## F diffusion into the Ir(111) surface, the most weakly bound atom of an adsorbed layer of 10.3 F atoms/nm² (6 per cell), with the others left on the surface, from its most stable site on the surface to that 2.15 to 4.3 Å deep
r2SCAN+rVV10 + harmonic transition-state theory on rescaled rev-vdW-DF2 geometries and vibrations results
remark: not checked against measurements; rough, as the saddle is mainly a motion of other atoms; the saddle leads to a state with a displaced host atom
lg(k/s⁻¹) at 200 °C: -54.3
lg(k/s⁻¹) at 300 °C: -42.6
lg(k/s⁻¹) at 400 °C: -34.5

## freestanding (0001)-oriented film of wurtzite ZnO (P63mc, 7 cation layers thick), 2 × 2, OH⁻ and H⁺ adsorbed on the positive and negative faces respectively, 2 of each per cell, 1 Ca for Zn per 36 Å² cell in the middle layers
one-shot HSE06 on r2SCAN+rVV10 orbitals and geometries results
remark: not checked against measurements
solution energy (taking up rock-salt CaO and giving off wurtzite ZnO): 0.742 eV per Ca